r2SCAN+U run on tetragonal aluminum vanadium molybdenum oxide AlVMoO6 (P42nm) finished: Pugh ratio (K/G) = 1.88, longitudinal acoustic velocity = 9.25 km/s, shear-wave speed c_s = 5.16 km/s, average elastic wave velocity v_m = 5.74 km/s, θ_D = 795 K, minimum lattice thermal conductivity κ_min = 2.4 W m⁻¹ K⁻¹
r2SCAN+rVV10 run on tetragonal silver gallium aluminum selenide Ag2GaAlSe4 (I-4) finished: Pugh ratio (K/G) = 4.01, longitudinal acoustic velocity = 3.87 km/s, shear-wave speed c_s = 1.68 km/s, average elastic wave velocity v_m = 1.89 km/s, θ_D = 194 K, minimum lattice thermal conductivity κ_min = 0.48 W m⁻¹ K⁻¹
r²SCAN run on orthorhombic LaRh2Ga intermetallic (Pmmn) (remark: metallic, and in good metals electrons carry most of the heat) finished: Pugh ratio (K/G) = 3.48, longitudinal acoustic velocity = 3.92 km/s, shear-wave speed c_s = 1.79 km/s, average elastic wave velocity v_m = 2.01 km/s, θ_D = 223 K, minimum lattice thermal conductivity κ_min = 0.58 W m⁻¹ K⁻¹
r2SCAN+rVV10 run on monoclinic C16H12N2O5Zn (P21) finished: Pugh ratio (K/G) = 2.67, longitudinal acoustic velocity = 3.45 km/s, shear-wave speed c_s = 1.72 km/s, average elastic wave velocity v_m = 1.93 km/s, θ_D = 270 K, minimum lattice thermal conductivity κ_min = 0.84 W m⁻¹ K⁻¹
r²SCAN run on orthorhombic MnNiRhPt intermetallic (Pmmm) (remark: metallic, and in good metals electrons carry most of the heat) finished: Pugh ratio (K/G) = 2.07, longitudinal acoustic velocity = 5.10 km/s, shear-wave speed c_s = 2.76 km/s, average elastic wave velocity v_m = 3.08 km/s, θ_D = 386 K, minimum lattice thermal conductivity κ_min = 1.0 W m⁻¹ K⁻¹
r²SCAN run on orthorhombic ZrNiCu intermetallic (Cmcm) (remark: metallic, and in good metals electrons carry most of the heat) finished: Pugh ratio (K/G) = 2.69, longitudinal acoustic velocity = 5.42 km/s, shear-wave speed c_s = 2.70 km/s, average elastic wave velocity v_m = 3.03 km/s, θ_D = 368 K, minimum lattice thermal conductivity κ_min = 1.0 W m⁻¹ K⁻¹
r2SCAN+U run on cubic lanthanum copper manganese oxide La8CuMn7O24 (Pm-3m) (remark: metallic, and in good metals electrons carry most of the heat) finished: Pugh ratio (K/G) = 2.02, longitudinal acoustic velocity = 6.77 km/s, shear-wave speed c_s = 3.70 km/s, average elastic wave velocity v_m = 4.12 km/s, θ_D = 539 K, minimum lattice thermal conductivity κ_min = 1.5 W m⁻¹ K⁻¹
r²SCAN run on monoclinic ScZrFe2Si2C (Cm) (remark: metallic, and in good metals electrons carry most of the heat) finished: Pugh ratio (K/G) = 1.36, longitudinal acoustic velocity = 6.83 km/s, shear-wave speed c_s = 4.16 km/s, average elastic wave velocity v_m = 4.59 km/s, θ_D = 572 K, minimum lattice thermal conductivity κ_min = 1.5 W m⁻¹ K⁻¹